DFT results

According to DFT-HSE06, v$_{\mathrm{S}}$ in orthorhombic Sc$_2$TeS$_2$ [Immm, No. 71] (remark: further charges may be stable) has a double donor level (+2/+1) above E$_v$ of 1.01 eV, a double donor level (+2/+1) below E$_c$ of 0.52 eV, a donor level (+1/0) above E$_v$ of 1.34 eV and a donor level (+1/0) below E$_c$ of 0.18 eV. At the DFT-HSE06 level, Li$_{\mathrm{Cd}}$ in stannite Ag$_2$CdGeSe$_4$ shows an acceptor level (0/-1) above E$_v$ of 0.05 eV and an acceptor level (0/-1) below E$_c$ of 0.82 eV. According to DFT-HSE06, v$_{\mathrm{Hf}}$ in monoclinic Tl$_2$HfSe$_3$ [P2$_1$/m, No. 11] (remark: further charges may be stable) has a transition level (0/-4) above E$_v$ of 0.22 eV and a transition level (0/-4) below E$_c$ of 0.80 eV. According to r²SCAN with HSE06 band edges, C$_{\mathrm{N}}$ in triclinic Al$_{17}$O$_{21}$N$_3$ [P1, No. 1] (Wyck. 1a, frac. coords. 0.48 0.24 0.51) has a triple donor level (+3/+2) above E$_v$ of 0.14 eV.